{"formula": "clean Mo(110)", "case": "MoO2Cl2 adsorbed on a full inhibitor layer of HCOOH (bound by HCOOH → CHO2* + ½ H2; 7.2 per nm²), less one molecule per cell,, 1.54 nm² supercell", "xc": "optB88-vdW//r2SCAN+rVV10", "remark": "not checked against measurements", "molecular adsorption energy (negative if bound) [eV]": -1.92}
{"formula": "amorphous In-Ga-Zn oxide (In:Ga:Zn = 5:1:3)", "case": "O atom (bonded to 3 In and 1 Zn at 1.93 to 2.21 Å), defect-free, quenched sample 1", "xc": "r2SCAN with semicore states", "remark": "such values missed their lab check; a learned potential made the glass", "C_Q(¹⁷O) [MHz]": 2.97}
{"formula": "one additional O atom incorporated in an amorphous W2C matrix", "case": "mean over sampled cells, zero-point vibrations neglected", "xc": "PBEsol on rescaled r2SCAN geometries", "remark": "not checked against measurements; a learned potential made the glass", "lowest site solution energy per atom referenced to gaseous O2 in its triplet state [eV]": -2.12}
{"formula": "gaseous AsO2F⁺", "case": "doublet, cation of: fluorodioxoarsenic", "xc": "ωB97X-D3(BJ)", "As partial atomic charge (Hirshfeld) [e]": 1.05, "min. signed Hirshfeld charge on one O atom [e]": -0.13, "highest Hirshfeld charge on any O atom [e]": 0.09, "F partial atomic charge (Hirshfeld) [e]": -0.01, "integrated spin density on the As atom (Hirshfeld partitioning)": 0.04, "lowest spin population on an individual oxygen atom from Hirshfeld analysis": 0.01}
{"formula": "wurtzite Ga0.75Sc0.25N doped with 33.3% Al on the cation sites", "case": "fully relaxed, single Ga20Al16Sc12N48 SQS", "xc": "r2SCAN+rVV10", "mean atomic charge of Ga from Bader analysis [e]": 1.64, "mean atomic charge of Al from Bader analysis [e]": 2.50, "mean atomic charge of Sc from Bader analysis [e]": 1.89, "mean atomic charge of N from Bader analysis [e]": -1.99}
{"formula": "amorphous InGaO_x (In/Ga = 1/1)", "case": "Ga atom (with a share of the trapped electrons; neighbours O at 1.82, 1.86 and 1.90 Å; nearest metal In at 2.60 Å; 4.5 Å from the defect) at interstitial H (charge -1; as a hydroxyl; nearest metals Ga at 2.5 Å, In at 2.6 Å, In at 2.8 Å, In at 2.9 Å and In at 3.0 Å)", "xc": "LAK on r2SCAN geometries", "remark": "such values missed their lab check; a learned potential made the glass; metals trap two of the electrons, and in HSE06 such forms are almost never as stable as charge +1; includes a lasting rearrangement of the glass", "⁷¹Ga quadrupole coupling C_Q (eQV_zz/h) [MHz]": 12.9, "quadrupolar asymmetry parameter η_Q": 0.61}
{"formula": "N_O+F near the a-SiO2/a-InGaZnO4 interface (model 2)", "case": "at a depth of 6.4 Å in amorphous InGaZnO4 from interface 1", "xc": "DFT-r2SCAN", "remark": "one site in one model; includes a wider rearrangement of the stack; an unsure charge correction; not checked against measurements", "fluorine binding energy (positive when bound, relative to the free atom) for a charge-conserving reaction at q = +3 [eV]": 3.80}
{"formula": "Ge_ad on free-standing puckered single-layer GeSe", "xc": "dielectric-dependent range-separated hybrid r2SCAN", "remark": "the defect holds the carrier little better than the perfect sheet does; an unsure charge correction; a charge is only barely stable; such values missed their lab check", "(2-/1-) level relative to the valence band maximum [eV]": 2.31, "(2-/1-) level's depth below the conduction band minimum [eV]": 0.35, "ε(-1/-2) − E_vac [eV]": -3.21}
{"formula": "an O vacancy near the interface of amorphous Al2O3 on amorphous InGa3Zn2O8", "case": "1.9 Å into the amorphous Al2O3 from interface 1, at a site bonded to 2 Al + 1 Ga", "xc": "DFT-HSE06", "remark": "one site in one model; shallow levels aren't counted; a nearby site is lower; a lower state of another sort isn't counted; a lower structure may be missing", "stable charge state across the a-InGa3Zn2O8 band gap [e]": 2}
{"formula": "clean Ru(0001)", "case": "reaction CCTBA → Co2(CO)5(C6H10)* + CO* (CCTBA = dicobalt hexacarbonyl tert-butylacetylene), 1.01 nm² supercell", "xc": "r2SCAN+rVV10", "Co–C separation at the saddle point for the bond that breaks [Å]": 2.38, "lower limit of the transition-state imaginary frequency [cm-1]": 152}
{"formula": "bare RuAl (110) substrate", "case": "surface Ru atom (bonded to H, 6 Al and 4 Ru; 0.1 Å above the adsorbate-free surface's top heavy atom; one of 2 alike) beside reacted BuSH (split into C4H9S (on Ru) and H (on Ru)), θ = 1.00 nm⁻²", "xc": "r2SCAN on r2SCAN+rVV10 geometries", "remark": "other products may be lower", "net Bader charge of the ruthenium atom in the ground state [e]": -1.67, "Bader charge on Ru in the core-hole state, including the charge of the hole [e]": -1.52}
{"formula": "bare monoclinic WO3(001)", "case": "ordered monolayer of the amine C10H6F17N (R-NH2 → RNH2*, R = 1H,1H,2H,2H-perfluorodecyl), 1.84 molecules per nm², 1 per cell", "xc": "BEEF-vdW on rev-vdW-DF2 geometries", "remark": "not checked against measurements", "grafting energy per molecule from the vapour onto the ungrafted surface (favourable when negative) [eV]": -1.87}